formula	symmetry	system	theory	remark	result
SrLaAuSTe<sub>2</sub>	Cmcm	point defect Na<sub>Sr</sub>, substituted fraction x = 1/6	GGA-PBEsol	-	substitution energy E<sub>sub</sub> 2.53 eV
RaSr<sub>2</sub>F<sub>6</sub> (radium strontium fluoride)	I4/mmm	(1 0 0) face, 8.4 Å thick film	HSE12	-	IP 8.26 eV
La<sub>5</sub>Ni<sub>2</sub>Sb (lanthanum nickel antimonide)	Fmmm	point defect Bi<sub>Sb</sub>, substituted fraction x = 1/4	SOGGA	-	density of states within about 0.4 eV of the Fermi energy 1.248 states/eV per atom
BaCrS<sub>2</sub> (barium chromium sulfide)	P4/nmm	(1 0 0) face, 9.1 Å thick film	HISS	doubtful	calculated bandgap 1.46 eV
intermetallic MnFe<sub>5</sub>Pd<sub>2</sub>	Cmmm	point defect Cd<sub>Pd</sub>, substituted fraction x = 1/8	r²SCAN	-	density of states within about 0.4 eV of the Fermi energy 0.658 states/eV per atom; spin polarisation in the vicinity of the Fermi level -56.66 %; net spin magnetic moment per cell 75.74 μB; maximum local spin moment 3.864 μB
MnPdS<sub>2</sub> (manganese palladium sulfide)	R-3m	(10-10) face, 5.4 Å thick film	r²SCAN	-	magnetic moment per atom 0.76 μ_B/atom
Ge<sub>5</sub>Se<sub>6</sub>	C2/m	-	GGA-PBEsol	-	density of states within about 0.4 eV of the Fermi energy 0.414 states/eV per atom
InGa<sub>2</sub>P<sub>3</sub> (indium gallium phosphide)	C2	-	r2SCAN+D3(BJ)-ATM+SOC	doubtful: it includes the strain energy of another functional's geometry	enthalpy of formation -0.45 eV per atom
NaLi2CrO4	I-42m	(100) surface, 12.5 Å film	r²SCAN	-	IP 4.78 eV
Cd<sub>4</sub>ZnS<sub>4</sub>Se	Cm	neutral point defect V<sub>S</sub> (site 3 of 4), 30-atom host supercell, chemical potentials taken from the elemental phases	HSE	doubtful: it includes the strain energy of another functional's geometry	defect formation enthalpy ΔH<sub>f</sub> 3.21 eV
EuBi2O4Br	P4/mmm	Ti substituting for Eu, 1 in 4	GGA-PBEsol	-	density of states within about 0.4 eV of the Fermi energy 0.562 states/eV per atom; spin polarisation in the vicinity of the Fermi level 97.59 %; net spin magnetic moment per cell 18.93 μB; maximum local spin moment 6.239 μB
CaSn2S3	I4/mmm	-	PET-OMAD-S (machine-learned potential)	-	enthalpy of formation -1.04 eV per atom